DFT results

orthorhombic YSc₂AlN₄ in #47 was studied in PBEsol, where its shear modulus (Hill average) equals 138.9 GPa, its Young's modulus (Hill average) equals 339.6 GPa, its Poisson's ratio (Hill average) equals 0.223, its longitudinal speed of sound in a polycrystal equals 9.004 km/s and its transverse speed of sound in a polycrystal equals 5.378 km/s.
tetragonal SrPt₃P in #107 was studied in MACE-MPA-0 (machine-learned potential), where its shear modulus (Hill average) equals 35.51 GPa, its Young's modulus (Hill average) equals 97.00 GPa, its elastic constant C11 equals 165.3 GPa, its elastic constant C12 equals 75.58 GPa, its elastic constant C13 equals 107.3 GPa and its elastic constant C33 equals 188.6 GPa.